[PBEsol] diamond (C), O(C), q = +1, 1 unpaired spin (remark: from a small supercell, whose images affect the defect strongly): O self-force constant along the softest principal axis = 17.8 eV/Å², on-site force constant of O along the intermediate principal axis = 23.0 eV/Å², maximum principal value of the onsite force-constant tensor Φii of the oxygen atom = 23.0 eV/Å²
[r²SCAN] monoclinic Ga2O3, O site, CN = 3, incl. 2 Ga_tet: O self-force constant along the softest principal axis = 5.3 eV/Å², on-site force constant of O along the intermediate principal axis = 22.5 eV/Å², maximum principal value of the onsite force-constant tensor Φii of the oxygen atom = 25.8 eV/Å²
[r²SCAN] diamond cubic Si, O(Si), defect charge -1, 1 unpaired spin, O shifted off its lattice site, akin to an interstitial-vacancy complex: O self-force constant along the softest principal axis = 2.3 eV/Å², on-site force constant of O along the intermediate principal axis = 4.9 eV/Å², maximum principal value of the onsite force-constant tensor Φii of the oxygen atom = 37.8 eV/Å²
[HSE06] hexagonal InN, O(N), defect charge of +1: O self-force constant along the softest principal axis = 8.4 eV/Å², on-site force constant of O along the intermediate principal axis = 8.7 eV/Å², maximum principal value of the onsite force-constant tensor Φii of the oxygen atom = 8.7 eV/Å²
[r²SCAN] bromellite (BeO): direction-independent on-site spring constant k of oxygen = 20.6 eV/Å²